* InGaZnO4 (amorphous, low density, 4.75 g/cm³), O atom (neighbours Ga at 1.88 Å (which has 4 O), In at 2.03 Å (5 O), In at 2.11 Å (3 O); 3.15 Å from the defect) at an O vacancy (charge 0; the missing O was bonded to 1 In and 2 Ga; nearest metals In at 1.6 Å, Ga at 1.6 Å, Ga at 2.5 Å, Ga at 3.3 Å and Ga at 3.6 Å): r2SCAN with a full core hole (remark: such values missed their lab check; a learned potential made the glass; includes a lasting rearrangement of the glass) change in oxygen K-edge X-ray absorption onset energy from that of the same atom without the defect -0.47 eV, change in oxygen K-edge X-ray absorption centroid energy from that of the same atom without the defect -0.11 eV
* amorphous oxide of In and Ga in the atomic ratio 1:2, O atom (neighbours Ga at 1.77 Å (which has 4 O), In at 2.13 Å (4 O), In at 2.14 Å (6 O); 2.95 Å from the defect) at an O vacancy (charge 0; the missing O was bonded to 3 Ga; nearest metals Ga at 1.5 Å, In at 2.2 Å, Ga at 2.8 Å, Ga at 2.9 Å and Ga at 3.4 Å): r2SCAN with a full core hole (remark: such values missed their lab check; a learned potential made the glass) change in oxygen K-edge X-ray absorption onset energy from that of the same atom without the defect -0.23 eV, change in oxygen K-edge X-ray absorption centroid energy from that of the same atom without the defect 0.14 eV
* amorphous multicomponent oxide with In, Ga and Zn cations in a mole ratio of 1:4:1, O atom (neighbours Ga at 1.83 Å (which has 4 O), Ga at 1.92 Å (5 O), In at 2.12 Å (6 O); 3.65 Å from the defect) at an O vacancy (charge 0; the missing O was bonded to 1 In and 2 Ga; nearest metals In at 1.2 Å, Ga at 1.6 Å, Ga at 3.2 Å, Ga at 3.3 Å and Ga at 3.4 Å): r2SCAN with a full core hole (remark: such values missed their lab check; a learned potential made the glass; includes a lasting rearrangement of the glass) change in oxygen K-edge X-ray absorption onset energy from that of the same atom without the defect -0.37 eV, change in oxygen K-edge X-ray absorption centroid energy from that of the same atom without the defect 0.10 eV
* amorphous Ga-Zn oxide (Ga:Zn = 1:2), O atom (neighbours Zn at 1.84 Å (which has 3 O), Zn at 1.98 Å (4 O), Zn at 2.00 Å (4 O), Zn at 2.02 Å (4 O); 3.3 Å from the defect) at an O vacancy (charge +2; the missing O was bonded to 4 Zn; nearest metals Zn at 2.4 Å, Zn at 2.5 Å, Zn at 2.7 Å, Zn at 2.8 Å and Zn at 3.2 Å): LAK with a full core hole on r2SCAN geometries (remark: such values missed their lab check; a learned potential made the glass) change in oxygen K-edge X-ray absorption onset energy from that of the same atom without the defect -0.52 eV, change in oxygen K-edge X-ray absorption centroid energy from that of the same atom without the defect 0.36 eV
* amorphous multicomponent oxide with In, Ga and Zn cations in a mole ratio of 2:1:3, O atom (neighbours Zn at 1.91 Å (which has 4 O), Zn at 1.93 Å (4 O), Zn at 1.96 Å (4 O); 3.11 Å from the defect) at an O vacancy (charge +2; the missing O was bonded to 2 In and 2 Zn; nearest metals Zn at 1.8 Å, In at 2.6 Å, Zn at 2.6 Å, In at 2.7 Å and In at 3.4 Å): r2SCAN with half a core hole (remark: such values missed their lab check; a learned potential made the glass; includes a lasting rearrangement of the glass) change in oxygen K-edge X-ray absorption onset energy from that of the same atom without the defect -0.47 eV, change in oxygen K-edge X-ray absorption centroid energy from that of the same atom without the defect -0.21 eV
* amorphous oxide of Ga and Zn in the atomic ratio 2:1, O atom (neighbours Ga at 1.84 Å (which has 4 O), Ga at 1.95 Å (3 O), Zn at 2.03 Å (4 O), Zn at 2.38 Å (5 O); 3.26 Å from the defect) at an O vacancy (charge 0; the missing O was bonded to 2 Ga and 1 Zn; nearest metals Ga at 1.5 Å, Ga at 1.5 Å, Zn at 2.3 Å, Ga at 2.9 Å and Ga at 3.3 Å): r2SCAN with a full core hole (remark: such values missed their lab check; a learned potential made the glass) change in oxygen K-edge X-ray absorption onset energy from that of the same atom without the defect -0.38 eV, change in oxygen K-edge X-ray absorption centroid energy from that of the same atom without the defect 0.10 eV
* amorphous multicomponent oxide with In, Ga and Zn cations in a mole ratio of 1:3:2, hydroxyl's O at interstitial H (charge +1): r2SCAN with half a core hole (remark: such values missed their lab check; a learned potential made the glass; some sites include a lasting rearrangement of the glass) chemical shift of the O K absorption edge onset relative to the same atom with no defect (top of the range over 35 sites) 2.50 eV, 1σ dispersion of the change in onset position of the oxygen K absorption edge over 35 sites 0.33 eV, O K-edge XANES onset-energy shift relative to the defect-free host at the same atom, averaged over the 3 sites coordinated by 2 Ga 1.94 eV, site-averaged O K-edge onset shift ΔE_onset for O bonded to 1 Ga and 1 Zn (5 sites, relative to the same atom in the defect-free cell) 2.00 eV, site-averaged O K-edge onset shift ΔE_onset for O bonded to 1 Ga and 2 Zn (3 sites, relative to the same atom in the defect-free cell) 2.06 eV, site-averaged O K-edge onset shift ΔE_onset for O bonded to 1 In and 1 Ga (6 sites, relative to the same atom in the defect-free cell) 2.05 eV
* amorphous In-Zn oxide (In:Zn = 2:1), hydroxyl's O at interstitial H (charge +1): r2SCAN with a full core hole (remark: such values missed their lab check; a learned potential made the glass; some sites aren't minima in HSE06; some sites include a lasting rearrangement of the glass) O K-edge XANES onset-energy shift relative to the defect-free host at the same atom, averaged over the 10 sites coordinated by 3 In 1.97 eV, site-averaged O K-edge onset shift ΔE_onset for O bonded to 1 In and 1 Zn (3 sites, relative to the same atom in the defect-free cell) 1.59 eV, site-averaged O K-edge onset shift ΔE_onset for O bonded to 1 In and 2 Zn (4 sites, relative to the same atom in the defect-free cell) 1.76 eV, average shift in the center of gravity of the O K-edge absorption spectrum relative to the same atom without the defect (32 sites) 1.02 eV, change in centroid energy of an atom's O K-edge absorption on introducing the defect, lowest of 32 sites 0.69 eV, defect-induced shift of the O K-edge XAS centroid for the same atom (highest of 32 sites) 1.60 eV
* amorphous multicomponent oxide with In, Ga and Zn cations in a mole ratio of 1:2:1, O atom (neighbours Ga at 1.86 Å (which has 4 O), Ga at 1.88 Å (4 O), Zn at 1.90 Å (3 O); 2.85 Å from the defect) at an O vacancy (charge +2; the missing O was bonded to 1 In, 1 Ga and 2 Zn; nearest metals Ga at 2.5 Å, In at 2.6 Å, Zn at 2.6 Å, Zn at 3.4 Å and Ga at 3.5 Å): r2SCAN with a full core hole (remark: such values missed their lab check; a learned potential made the glass) change in oxygen K-edge X-ray absorption onset energy from that of the same atom without the defect 0.04 eV, change in oxygen K-edge X-ray absorption centroid energy from that of the same atom without the defect 0.04 eV
* amorphous multicomponent oxide with In, Ga and Zn cations in a mole ratio of 2:1:1, O atom (neighbours Ga at 1.85 Å (which has 4 O), Zn at 1.91 Å (4 O), In at 2.23 Å (5 O), In at 2.24 Å (6 O); 3.13 Å from the defect) at an O vacancy (charge +2; the missing O was bonded to 1 In and 2 Ga; nearest metals Ga at 1.7 Å, Ga at 2.2 Å, In at 2.3 Å, Zn at 3.1 Å and In at 3.3 Å): r2SCAN with half a core hole (remark: such values missed their lab check; a learned potential made the glass; includes a lasting rearrangement of the glass) change in oxygen K-edge X-ray absorption onset energy from that of the same atom without the defect 0.28 eV, change in oxygen K-edge X-ray absorption centroid energy from that of the same atom without the defect 0.03 eV
* amorphous oxide of Ga and Zn in the atomic ratio 5:1, O atom (neighbours Ga at 1.94 Å (which has 3 O), Zn at 2.01 Å (4 O), Ga at 2.03 Å (4 O), Ga at 2.05 Å (5 O); 2.3 Å from the defect) at an O vacancy (charge 0; the missing O was bonded to 3 Ga; nearest metals Ga at 1.5 Å, Ga at 1.6 Å, Ga at 2.1 Å, Ga at 3.6 Å and Ga at 3.7 Å): LAK with a full core hole on r2SCAN geometries (remark: such values missed their lab check; a learned potential made the glass) change in oxygen K-edge X-ray absorption onset energy from that of the same atom without the defect -0.53 eV, change in oxygen K-edge X-ray absorption centroid energy from that of the same atom without the defect -0.23 eV
* amorphous In-Ga-Zn oxide (In:Ga:Zn = 3:2:1), O atom (neighbours In at 2.02 Å (which has 4 O), In at 2.07 Å (5 O), In at 2.19 Å (5 O); 2.58 Å from the defect) at an O vacancy (charge +2; the missing O was bonded to 4 In; nearest metals In at 2.3 Å, In at 2.5 Å, In at 2.6 Å, In at 2.9 Å and In at 3.2 Å): r2SCAN with half a core hole (remark: such values missed their lab check; a learned potential made the glass) change in oxygen K-edge X-ray absorption onset energy from that of the same atom without the defect -0.54 eV, change in oxygen K-edge X-ray absorption centroid energy from that of the same atom without the defect -0.18 eV
* amorphous oxide of In and Ga in the atomic ratio 2:1, O atom (neighbours In at 2.08 Å (which has 5 O), In at 2.11 Å (5 O), In at 2.18 Å (6 O); 2.24 Å from the defect) at an O vacancy (charge +2; the missing O was bonded to 3 In; nearest metals In at 2.2 Å, In at 2.3 Å, In at 2.5 Å, In at 3.4 Å and In at 3.4 Å): r2SCAN with a full core hole (remark: such values missed their lab check; a learned potential made the glass) change in oxygen K-edge X-ray absorption onset energy from that of the same atom without the defect -0.07 eV, change in oxygen K-edge X-ray absorption centroid energy from that of the same atom without the defect 0.43 eV
* amorphous oxide of In and Ga in the atomic ratio 1:1, O atom (neighbours Ga at 1.87 Å (which has 4 O), Ga at 1.99 Å (5 O), In at 2.06 Å (4 O); 3.91 Å from the defect) at an O vacancy (charge 0; the missing O was bonded to 3 Ga; nearest metals Ga at 1.4 Å, Ga at 1.9 Å, Ga at 2.3 Å, In at 3.4 Å and Ga at 3.7 Å): LAK with a full core hole on r2SCAN geometries (remark: such values missed their lab check; a learned potential made the glass) change in oxygen K-edge X-ray absorption onset energy from that of the same atom without the defect -0.41 eV, change in oxygen K-edge X-ray absorption centroid energy from that of the same atom without the defect 0.32 eV
* amorphous oxide of In and Ga in the atomic ratio 1:5, O atom (neighbours Ga at 1.85 Å (which has 4 O), Ga at 1.91 Å (4 O), Ga at 1.96 Å (4 O); 2.23 Å from the defect) at an O vacancy (charge +2; the missing O was bonded to 3 Ga; nearest metals Ga at 1.8 Å, Ga at 2.3 Å, Ga at 2.4 Å, Ga at 2.5 Å and In at 3.5 Å): r2SCAN with half a core hole (remark: such values missed their lab check; a learned potential made the glass) change in oxygen K-edge X-ray absorption onset energy from that of the same atom without the defect 0.14 eV, change in oxygen K-edge X-ray absorption centroid energy from that of the same atom without the defect -0.17 eV
* amorphous multicomponent oxide with In, Ga and Zn cations in a mole ratio of 4:2:3, O atom (neighbours Ga at 1.90 Å (which has 4 O), Zn at 2.06 Å (4 O), In at 2.10 Å (4 O), In at 2.29 Å (5 O); 2.2 Å from the defect) at an O vacancy (charge +2; the missing O was bonded to 2 In, 1 Ga and 1 Zn; nearest metals In at 2.1 Å, Zn at 2.3 Å, Ga at 2.5 Å, In at 2.7 Å and In at 3.4 Å): r2SCAN with half a core hole (remark: such values missed their lab check; a learned potential made the glass) change in oxygen K-edge X-ray absorption onset energy from that of the same atom without the defect 0.20 eV, change in oxygen K-edge X-ray absorption centroid energy from that of the same atom without the defect -0.02 eV
* amorphous multicomponent oxide with In, Ga and Zn cations in a mole ratio of 1:1:2, O atom (neighbours Zn at 1.87 Å (which has 3 O), Zn at 1.96 Å (4 O), Zn at 1.97 Å (5 O), In at 2.26 Å (5 O); 2.96 Å from the defect) at an O vacancy (charge +2; the missing O was bonded to 1 Ga and 2 Zn; nearest metals Zn at 2.4 Å, Zn at 2.5 Å, Ga at 3.0 Å, Zn at 3.1 Å and Ga at 3.3 Å): r2SCAN with a full core hole (remark: such values missed their lab check; a learned potential made the glass) change in oxygen K-edge X-ray absorption onset energy from that of the same atom without the defect -0.51 eV, change in oxygen K-edge X-ray absorption centroid energy from that of the same atom without the defect 0.13 eV
* glassy In2O3, O atom (neighbours In at 2.15 Å (which has 5 O), In at 2.16 Å (6 O), In at 2.25 Å (4 O), In at 2.34 Å (5 O); 2.33 Å from the defect) at an O vacancy (charge 0; the missing O was bonded to 4 In; nearest metals In at 1.7 Å, In at 2.2 Å, In at 2.3 Å, In at 2.6 Å and In at 3.8 Å): r2SCAN with a full core hole (remark: such values missed their lab check; a learned potential made the glass; it may ionize in a larger cell; includes a lasting rearrangement of the glass) change in oxygen K-edge X-ray absorption onset energy from that of the same atom without the defect -0.51 eV, change in oxygen K-edge X-ray absorption centroid energy from that of the same atom without the defect -0.38 eV
* amorphous In-Zn oxide (In:Zn = 1:5), O atom (neighbours Zn at 1.89 Å (which has 3 O), Zn at 1.94 Å (3 O), Zn at 1.99 Å (4 O), In at 2.23 Å (6 O); 3.45 Å from the defect) at an O vacancy (charge +2; the missing O was bonded to 4 Zn; nearest metals Zn at 2.1 Å, Zn at 2.5 Å, Zn at 2.6 Å, Zn at 2.7 Å and Zn at 3.7 Å): LAK with a full core hole on r2SCAN geometries (remark: such values missed their lab check; a learned potential made the glass; includes a lasting rearrangement of the glass) change in oxygen K-edge X-ray absorption onset energy from that of the same atom without the defect -0.18 eV, change in oxygen K-edge X-ray absorption centroid energy from that of the same atom without the defect 0.14 eV
* amorphous oxide of In and Zn in the atomic ratio 1:1, O atom (of a hydroxyl; neighbours Zn at 2.06 Å (which has 5 O), Zn at 2.14 Å (6 O), In at 2.18 Å (6 O); H at 0.972 Å; 0.97 Å from the defect) at interstitial H (charge +1; as a hydroxyl; nearest metals Zn at 2.5 Å, Zn at 2.5 Å, Zn at 2.5 Å, In at 2.7 Å and In at 2.8 Å): r2SCAN with a full core hole (remark: such values missed their lab check; a learned potential made the glass; includes a lasting rearrangement of the glass) change in oxygen K-edge X-ray absorption onset energy from that of the same atom without the defect 1.53 eV, change in oxygen K-edge X-ray absorption centroid energy from that of the same atom without the defect 0.86 eV